## BaMg2Ni3 (P4/mmm)
AM05 results
mean density of states in a window of roughly ±0.2 eV centred on EF: 0.782 states/eV per atom

## RbAgF6 (R-3)
PET-MAD-S 1.6+D3(BJ) (machine-learned potential) results
heat of formation: -1.49 eV/atom

## Sr2GeO4 (Ama2)
r2SCAN results
average volume per atom: 15.6 Å³ per atom

## GeSi6C (Amm2), [001] axis strained uniaxially by -1.5%
PET-MAD-S 1.6 (machine-learned potential) results
strain energy: 1.511 meV atom⁻¹
σ (uniaxial, tension positive): -1.826 GPa

## MnCo2Pd (P3m1)
PBEsol results
frequency of the lowest Γ-point optical mode (negative values denote imaginary frequencies): 73.84 cm^-1

## Fe5Sn (P-3m1), (0001) biaxial strain, ε = -4.5%
PET-OMat-S (machine-learned potential) results
strain energy: 47.63 meV atom⁻¹
average of the two in-plane principal stresses (tension taken as positive): -13.02 GPa

## KRuBi2O6 (R3), (0001) biaxial strain, ε = -2.4%
PBEsol results
mean density of states in a window of roughly ±0.2 eV centred on EF: 0.486 states/eV per atom
spin polarisation in the vicinity of the Fermi level: -39.87 %
largest local magnetic moment (spin contribution): 0.802 μ_B
strain energy: 9.843 meV atom⁻¹
average of the two in-plane principal stresses (tension taken as positive): -4.360 GPa

## Li2SiTeO6 (R3)
PBE0+SOC results
calculated Eg (direct): 6.714 eV
Voigt–Reuss–Hill shear modulus: 42.30 GPa
VRH Young's modulus: 110.4 GPa
elastic modulus C11: 327.0 GPa
elastic modulus C12: 117.1 GPa
elastic modulus C13: 9.39 GPa

## TaPCl (Cm)
LDA results
mean density of states in a window of roughly ±0.2 eV centred on EF: 0.313 states/eV per atom

## Cu4CdSi2S7 (C2)
PBE0-1/3 results
calculated Eg (direct): 3.844 eV

## LaTi2FeO6 (R3)
OFR2 results
average volume per atom: 11.3 Å³ per atom

## Gd3O2F4 (I4/mmm)
HSE06 results
calculated electronic band gap: 0.00 eV